DFT results

## MnMoTi₂ (P4/mmm, tetragonal)
r2SCAN results
absorption of a small sphere in water (400 to 700 nm): 13 μm²/μm³
absorption of a small sphere in water (700 to 1350 nm): 4.2 μm²/μm³